First-principles data

Q: What does LC-ωPBE-D3(BJ)/SMD//B3LYP-D4 with no outer waters give for the aqueous conversion of [Ta(OH)3(H2O)3]²⁺ (distorted octahedral, singlet) to [Ta(OH)3(H2O)4]²⁺ (pentagonal bipyramidal, singlet) (any H2O consumed or released counted as liquid water) (remark: not checked against measurements)?
A: The Gibbs energy change under standard-state conditions at 25 °C is 21.6 kJ mol⁻¹.

Q: What does ωB97M-V/SMD//B3LYP-D4 with no outer waters give for the aqueous conversion of [Zn(C6H4O2)(OH)(H2O)]⁻ (distorted tetrahedral, singlet, ligand bound by 2 phenolic O) to [Zn(C6H4O2)(OH)]⁻ (trigonal planar, singlet, ligand bound by 2 phenolic O) (balanced by liquid water; ligand, in any protonation state: catecholate) (remark: not checked against measurements)?
A: The Gibbs energy change under standard-state conditions at 25 °C is 12.4 kJ mol⁻¹.

Task: estimate the PBE0-D3(BJ)/SMD//B3LYP-D4 with no outer waters result for the aqueous conversion of [Pb(NH3)3(H2O)2]²⁺ (roughly square pyramidal, singlet) to [Pb(NH3)3]²⁺ (trigonal pyramidal, singlet) (balanced by liquid water) (remark: not checked against measurements).
Answer: Gibbs energy change under standard-state conditions at 25 °C -9.5 kJ mol⁻¹

Q: What does LC-ωPBE-D3(BJ)/SMD//B3LYP-D4 with no outer waters give for the aqueous conversion of [Ce(HO2)(OH)(H2O)5]⁺ (distorted dodecahedral, doublet, ligand bound by 1 O and 1 OH, protonated at coordinated O) to [Ce(HO2)(OH)(H2O)4]⁺ (pentagonal bipyramidal, doublet, ligand bound by 1 O and 1 OH, protonated at coordinated O) (balanced by liquid water; ligand, in any protonation state: peroxide) (remark: not checked against measurements)?
A: The Gibbs energy change under standard-state conditions at 25 °C is -14.1 kJ mol⁻¹.